According to r²SCAN, the 193Ir Mössbauer spectrum of Mn3Rh12Ir in P4/mmm has an isomer shift against Ir metal (Ir) of 0.75 mm/s.